Calculated properties

V2Re2S3Te5 (P3m1), on the lattice of Mo2Re2S3Te5 by PBEsol+DMFT → largest screened d-shell local moment in the paramagnetic phase 0.862 μB, largest unscreened (instantaneous) d-shell local moment 2.055 μB, quasiparticle mass renormalisation 1.449
WZn7 (Fm-3m) by DFT-PBEsol → bulk elastic modulus 127 GPa
MgPt4PdSb (P4/mmm), +1.5% biaxial strain in the (001) plane by MACE-MPA-0 (machine-learned potential) → E(ε) − E(0) 4.056 meV/atom, average in-plane stress (σxx + σyy)/2 (tensile > 0) 2.438 GPa
La3LuPt4Sn2 (Amm2) by PET-OMat-S (machine-learned potential) → bulk elastic modulus 88 GPa
Pd3Sb2 (Ibam) by DFT-PBEsol → DOS within ~0.2 eV of EF 0.399 states/eV per atom, VRH shear modulus G 32.35 GPa, Hill-averaged Young's modulus 89.45 GPa, Poisson's ratio νH in the Hill approximation 0.383, longitudinal sound speed in the polycrystalline material 4.117 km/s, aggregate shear-wave velocity VS 1.795 km/s
MgCdZn5O7 (R3m), at 7.5 GPa by DFT-r2SCAN → unit cell dimension a 3.204 Å, unit-cell edge length c 55.95 Å, mass density 5.764 g cm⁻³, average nearest-neighbor distance 1.949 Å, shortest Cd nearest-neighbour distance 2.131 Å, longest Cd bond length in the first coordination shell 2.167 Å
MgCu2TiTe4 (I-42m) by DFT-HSE06 → theoretical minimum vertical band gap 1.508 eV, orientationally averaged effective hole mass (harmonic average) 1.622 m_e
cadmium metaniobate (C2/m), -3.6% biaxial strain in the (001) plane by LDA (VWN) → theoretical electronic band gap 3.4 eV